1. hydroxylated monoclinic HfO₂(1̄11) surface (2.3 terminal OH/nm², 2.3 bridging OH/nm²), surface O atom (bonded to 3 Hf, and to Hf of the adsorbate; 1.1 Å below the adsorbate-free surface's top heavy atom) beside the adsorbed product of the step O-Hf(C5H5)(NMe2)2* + O → O-Hf(C5H5)(NMe2)(NMeCH2)* + OH (earlier: HfCp(NMe2)3 binds at O-H and loses NMe2 as HNMe2), at a coverage of 0.76/nm²: r²SCAN+rVV10 (remark: the product may have lower forms) shortest O-Hf bond distance 2.20 Å, d_max(O–Hf) 2.32 Å, O–Hf bond length to the adsorbate 2.21 Å